VSeS (Pm), at the lattice parameters of TaSeS by vdW-DF => net magnetic moment 0.32 μB/atom
HfTaV2O6 (R3), at 20 GPa by DFT (PBEsol) => net magnetic moment 0.10 μB/atom
MoCu3S4 (P-43m), on the lattice of MoCu3Se4 by PBEsol+SOC => net magnetic moment 0.12 μB/atom
NbV2Se4Te2 (P3m1), on the lattice of NbMo2Se4Te2 by TM => net magnetic moment 0.12 μB/atom
Cr4ZrSe8 (P-3m1), spins ferromagnetic by r²SCAN-L => net magnetic moment 0.87 μB/atom
CuAgIrBr6 (R3), -1.2% (0001) biaxial strain by r²SCAN+D3(BJ) => net magnetic moment 0.11 μB/atom
ReCl4 (Cmmm) by BEEF-vdW => net magnetic moment 0.00 μB/atom
NbNiCo2 (P4/mmm) by PBEsol+SOC => net magnetic moment 0.19 μB/atom
FeAu (R-3m), FM by PBEsol+SOC => net magnetic moment 1.42 μB/atom
Sc2FeCo3 (R-3m), -0.8% biaxial strain in the (0001) plane by DFT (r2SCAN) => net magnetic moment 0.84 μB/atom
CrPt5 (P4/mmm), -0.5% (001) biaxial strain by DFT (r2SCAN) => net magnetic moment 0.40 μB/atom
MnPd3Cu4 (Immm) by DFT (PBEsol) => net magnetic moment 0.54 μB/atom